Within PBE, Hf4CN3 (space group C2/m, No. 12) is found to have an enthalpy of formation of -1.73 eV atom⁻¹. Eu4SeSTe2 (space group P4/mmm) (1 + 1 superlattice) was studied in HSE03, where its theoretical band-gap energy equals 0.00 eV.